According to r²SCAN, tetragonal VMoNi$_{8}$ (P4/m, #83) has an enthalpy of formation of -0.09 eV/atom.
According to PBEsol, orthorhombic Ti$_{15}$In$_{6}$Bi$_{2}$As (Fmmm, #69) has an enthalpy of formation of -0.26 eV/atom.
At the LDA level, Sr2Ca2Si3GeN4 (Pm) (remark: doubtful: it includes the strain energy of another functional's geometry) shows an enthalpy of formation of -1.14 eV/atom.
According to r2SCAN+rVV10, trigonal Hf$_{4}$VS$_{8}$Te$_{2}$ (P3m1, #156) has an enthalpy of formation of -1.56 eV/atom.
According to PBEsol, monoclinic ordered Sn$_{4}$BiAs$_{0.5}$P$_{1.5}$ (Pm, #6) has an enthalpy of formation of -0.02 eV/atom.
At the vdW-DF3-opt1 level, rhombohedral ScWN$_{3}$ (R3c, #161) shows an enthalpy of formation of -1.20 eV/atom.
According to r²SCAN, cubic Rb$_{4}$MoS$_{4}$ (P$\bar{4}$3m, #215) has an enthalpy of formation of -1.09 eV/atom.
At the PBEsol level, Na3Mg4Y (P4/mmm) shows an enthalpy of formation of 0.08 eV/atom.
According to PBEsol, CdHg2Zn2S5 (R3m) has an enthalpy of formation of -0.51 eV/atom.
At the PBEsol level, orthorhombic ordered Ge$_{0.5}$Si$_{0.5}$O$_{2}$ (Cmmm, #65) shows an enthalpy of formation of -2.28 eV/atom.
At the r²SCAN level, cubic BaSiCl$_{6}$ (Fm$\bar{3}$m, #225) shows an enthalpy of formation of -1.69 eV/atom.
According to PBEsol, tetragonal CrPt$_{2}$Al (P4/mmm, #123) has an enthalpy of formation of -0.56 eV/atom.